Simulation summary

a-SiO2 with an OH site density of 4.1 sites/nm², reaction O-H* + Hf(OiPr)4 → O-Hf(OiPr)3* + iPrOH (Hf(OiPr)4 = tetraisopropoxohafnium) at a full inhibitor layer of bis(dimethylamino)dimethylsilane (bound by SiMe2(NMe2)2 + H* → SiC4H12N* + C2H7N; 2.1 per nm²), less one molecule per cell,, 1.45 nm² slab cell, gas phase at 10 Pa; transition-state theory on optB88-vdW//r2SCAN+rVV10 (remark: not checked against measurements; one patch of a glass that a learned potential made; the reference layer relaxed to a lower form; the separated products may be too high; the slab has a lower form; with estimated vibrations); Arrhenius activation energy for desorption of the gaseous product at 250 °C 0.94 eV; log10 of the first-order rate constant for desorption of the gaseous product in s⁻¹ at 250 °C 8.6
the gas-phase reaction Al(EtCp)(CH3)2 → Al(CH3)3 + cyclo[C(CH2)CHCHCHCH]; CCSD(T)//PBE0-D3(BJ) (remark: not checked against measurements); heat of reaction, ΔH, at 298 K 142.4 kJ/mol
zincblende AlAs, Se-for-As substitution, μi = μi(pure element) for every species; r2SCAN with HSE06 band edges (remark: not checked against measurements); defect formation energy at mid-gap -0.37 eV; lowest-formation-energy charge state at midgap 1 e
free-standing (001) slab of polar orthorhombic (Pca21) Hf0.5Zr0.5O2 with 2 cation layers, polar axis: c, ordering: alternate Hf and Zr planes, adsorbates: none, face labels: by as-cut polarization; PBEsol on r2SCAN+rVV10 geometries (remark: not checked against measurements); relative energy of the parent bulk polymorph, referenced to bulk monoclinic P21/c 55.8 meV per cation
a-InGaZnO (In:Ga:Zn = 1:3:2), Zn atom (bonded to 4 O; 3.82 Å from the defect) at an O vacancy holding two H (charge 0; as two H on metals; the missing O was bonded to 2 In and 1 Ga; nearest metals In at 1.8 Å, Ga at 1.8 Å, In at 2.3 Å, Ga at 3.1 Å and Ga at 3.2 Å); DFT (r2SCAN) (remark: such values missed their lab check; a learned potential made the glass); zinc-67 quadrupolar coupling C_Q 21.9 MHz; EFG tensor asymmetry 0.46
gas-phase dissociation nacnac → CH3NC(CH3)CHC(CH3)N + CH3, parent molecule: the neutral radical of the N,N'-dimethyl-2,4-pentanediiminato ligand; PBE0-D3(BJ)//ωB97X-D3(BJ) (remark: not checked against measurements); BDE at 0 K 2.98 eV
isolated O⁰–As⁰ atom pair, classical trajectories on the repulsive branch of the lowest potential curve found, at the stated c.m. energy; scalar-relativistic MP2 (remark: not checked against measurements); diffusion cross section at 100 eV 2.46 Å²; diffusion cross section at 300 eV 1.46 Å²; diffusion cross section at 1000 eV 0.680 Å²; diffusion cross section at 3000 eV 0.305 Å²
amorphous In-Ga-Zn oxide (In:Ga:Zn = 4:2:3), O atom (bonded to 2 In and 1 Ga; 3.37 Å from the defect) at an O vacancy (charge +2; the missing O was bonded to 2 In, 1 Ga and 1 Zn; nearest metals Ga at 2.0 Å, In at 2.1 Å, In at 2.5 Å, Zn at 2.6 Å and Zn at 3.2 Å); DFT (r2SCAN) (remark: not checked against measurements; a learned potential made the glass; without the cell's charged background, about 0.2 eV higher per unit of positive charge; with the core hole its sign may differ); initial-state O 1s core-level binding energy shift relative to the O average in the defect-free film 0.26 eV; O 1s binding energy shift in the initial-state approximation, relative to the same atom without the defect 0.11 eV
gas-phase ion-pair formation e⁻ + SnMe2I2 → SnMe2I⁺ + I⁻ + e⁻; B2GP-PLYP-D3(BJ)//ωB97X-D3(BJ) (remark: not checked against measurements); 0 K thermochemical limit for the reaction 6.70 eV
one Sr adatom on unsupported graphene with a tri-vacancy; RPBE on r2SCAN+rVV10 geometries (remark: not checked against measurements; the saddle is unconfirmed; assumes that the spin changes freely; leaving the opening costs more); energy barrier for passing through the monolayer from the landing site 3.30 eV
InGaZnO4 in the amorphous state, O atom (bonded to 2 Ga and 1 Zn; 3.85 Å from the defect) at an O vacancy holding one H (charge -1; as H on metal; the missing O was bonded to 1 In, 1 Ga and 1 Zn; nearest metals Zn at 2.0 Å, In at 2.1 Å, Ga at 2.2 Å, Ga at 2.6 Å and Ga at 2.9 Å); HSE06 on r2SCAN geometries (remark: such values missed their lab check; a learned potential made the glass; it may ionize in a larger cell; metals trap two of the electrons, and in HSE06 such forms are almost never as stable as charge +1); nuclear quadrupole coupling constant C_Q of ¹⁷O 5.43 MHz
S-decorated O vacancy near the interface of amorphous SiO2 on amorphous InGaZnO4 (interface model 2), within non-crystalline InGaZnO4, 0.5 Å from interface no. 1; DFT (r2SCAN) (remark: one site in one model; includes a wider rearrangement of the stack; a lower structure may be missing; not checked against measurements); dissociation energy for release of a free S atom, defect charge q = +2 in both initial and final states 2.62 eV; sulfur binding energy (positive when bound, relative to the free atom) for EF at the top of the valence band of amorphous InGaZnO4 2.62 eV; binding energy with respect to atomic S (positive = exothermic binding) at EF = EV + Eg/2 of amorphous InGaZnO4 3.17 eV; dissociation energy for release of a free S atom, EF = E_CBM of a-InGaZnO4 4.68 eV